When a neutral Ge vacancy (site 3 of 3) in Ge3Si (space group P-6m2) (32-atom cell, Ge-rich) is calculated with LAK, the defect formation energy is 2.67 eV.

We ran r2SCAN on a neutral missing S atom (VS) in a sheet of ZrS2 (zirconium(IV) sulfide) (36-atom simulation cell, Zr-rich chemical potentials) (remark: doubtful: it includes the strain energy of another functional's geometry) and found that its defect formation energy is 0.70 eV.

When a neutral Se-on-S antisite in Y2SSe2 (space group P-6m2) (under -1% of biaxial strain in the (0001) plane (on the ordered crystal's own axes), 35-atom cell, from the pure elements) is calculated with MACE-MPA-0 (machine-learned potential), the defect formation energy is 0.93 eV.

We ran PW91 on a neutral missing Ga atom (VGa) (site 1 of 3) in ordered Ga0.75Al0.25As (space group #8) (32-atom simulation cell, with respect to the elemental phases) (remark: doubtful: it includes the strain energy of another functional's geometry) and found that its defect formation energy is 3.19 eV.

When a neutral missing Te atom (VTe) in SnTe2 (tin ditelluride) (space group #141) (24-atom simulation cell, Te-rich chemical potentials) is calculated with r²SCAN+rVV10 (remark: doubtful: it includes the strain energy of another functional's geometry), the defect formation energy is 0.50 eV.

We ran SevenNet-0 (machine-learned potential) on a neutral O vacancy (next to 2 Mg and 2 Ti) in karrooite (MgTi2O5) (space group Cmcm) (48-atom cell, from the pure elements) and found that its defect formation energy is 4.87 eV.

When a neutral missing Na atom (VNa) in NaHF2 (sodium hydrogen difluoride) (space group #140) (32-atom simulation cell, with respect to the elemental phases) is calculated with PBE, the defect formation energy is 6.26 eV.

When a neutral missing P atom (VP) (next to 2 Al and 2 Ga) in Ga4AlP3As2 (space group #8) (30-atom simulation cell, with respect to the elemental phases) is calculated with PBE+D3(BJ) (remark: doubtful: it includes the strain energy of another functional's geometry), the defect formation energy is 3.92 eV.